First-principles data

With r2SCAN meta-GGA, we obtain for HfOsP (P$\bar{6}$2m) a crystal density of 14.72 g/cc, a formation energy with respect to competing phases of 15 meV/atom, a cohesive energy of 6.91 eV atom⁻¹ and a density of states at the Fermi level of 0.62 per eV per atom.
Calculations on (NO$_2$)ClO$_4$ (C2/c) with r2SCAN meta-GGA yield a V/N of 13.3 A^3/atom.